{"formula": "electron-impact ion-pair formation from gas-phase InBr₃(CO) giving InBr₂(CO)⁺ and Br⁻", "xc": "r2SCAN-D4//ωB97X-D3(BJ)", "remark": "not checked against measurements", "thermodynamic threshold energy at 0 K [eV]": 7.46}
{"formula": "the gas-phase dissociative ionization e⁻ + TaO(OH)2 → TaO(OH) + OH⁺ + 2 e⁻", "xc": "r2SCAN-D4//ωB97X-D3(BJ)", "remark": "not checked against measurements", "thermodynamic threshold energy at 0 K [eV]": 18.58}
{"formula": "the gas-phase dissociative electron attachment e⁻ + W(CO)3(N2) → W(CO)3⁻ + N2", "xc": "r2SCAN-D4//ωB97X-D3(BJ)", "remark": "not checked against measurements", "thermodynamic threshold energy at 0 K [eV]": -0.65}
{"formula": "the gas-phase dissociative electron attachment e⁻ + Si(OH)2 → Si(OH)⁻ + OH", "xc": "r2SCAN-D4//ωB97X-D3(BJ)", "remark": "not checked against measurements", "thermodynamic threshold energy at 0 K [eV]": 4.63}
{"formula": "GaCl(PH₃)⁺ formation from gas-phase GaCl₂(PH₃) (e⁻ + GaCl₂(PH₃) → GaCl(PH₃)⁺ + Cl + 2e⁻)", "xc": "CCSD(T)//ωB97X-D3(BJ)", "remark": "not checked against measurements", "thermodynamic threshold energy at 0 K [eV]": 10.64}
{"formula": "the gas-phase dissociative ionization e⁻ + CH3CF3 → CF3⁺ + CH3 + 2 e⁻", "case": "parent molecule: 1,1,1-trifluoroethane", "xc": "ωB97M-V//ωB97X-D3(BJ)", "thermodynamic threshold energy at 0 K [eV]": 13.34}
{"formula": "electron-impact ion-pair formation from gas-phase RuO₂Cl₂ giving RuOCl₂⁺ and O⁻", "xc": "ωB97M-V//ωB97X-D3(BJ)", "remark": "not checked against measurements; unsure, as CCSD(T) disagrees", "thermodynamic threshold energy at 0 K [eV]": 11.90}
{"formula": "dissociative attachment process e + InClBr₂ → Cl⁻ + InBr₂ in the gas phase", "xc": "PBE0-D3(BJ)//ωB97X-D3(BJ)", "remark": "not checked against measurements", "thermodynamic threshold energy at 0 K [eV]": 0.04}
{"formula": "gas-phase dissociative electron attachment e⁻ + MoO2(OMe) → MoO2 + OCH3⁻", "xc": "ωB97M-V//ωB97X-D3(BJ)", "remark": "not checked against measurements", "thermodynamic threshold energy at 0 K [eV]": 2.91}
{"formula": "the gas-phase dissociative electron attachment e⁻ + GaMe2(OSiMe3) → GaMe(OSiMe3) + CH3⁻", "xc": "ωB97M-V//ωB97X-D3(BJ)", "remark": "not checked against measurements", "thermodynamic threshold energy at 0 K [eV]": 3.14}
{"formula": "gas-phase dissociative electron attachment e⁻ + nPrCOOH → nPr + HOCO⁻", "case": "parent molecule: butyric acid", "xc": "B2GP-PLYP-D3(BJ)//ωB97X-D3(BJ)", "remark": "not checked against measurements", "thermodynamic threshold energy at 0 K [eV]": 2.53}
{"formula": "gas-phase dissociative ionization e⁻ + GaH(OtBu) → Ga(OtBu) + H⁺ + 2 e⁻", "xc": "CCSD(T)//ωB97X-D3(BJ)", "remark": "not checked against measurements", "thermodynamic threshold energy at 0 K [eV]": 14.61}